First-principles data

Q: What does HSE give for Ag1 Ga1 Zn2 (space group R3m)?
A: The lowest optical-branch frequency at the BZ center (negative for an imaginary mode) is 58.82 cm-1.

Q: What does HISS give for titanium(III) nitride (TiN) (space group P-62m)?
A: The density of electronic states g(E) within roughly 0.2 eV on either side of the Fermi level is 0.301 states/eV per atom.